DFT results

When an O atom (bonded to 2 In and 2 Zn; 3.66 Å from the defect) at interstitial H (charge +1; as a hydroxyl; nearest metals Zn at 2.4 Å, Zn at 2.5 Å, Zn at 2.6 Å, In at 2.7 Å and Zn at 2.9 Å) in amorphous InGaZnO4 is calculated with LAK on r²SCAN geometries (remark: such values missed their lab check; a learned potential made the glass; includes a lasting rearrangement of the glass; the sign means little, as η is near 1), the quadrupole coupling C_Q of ¹⁷O is -3.07 MHz.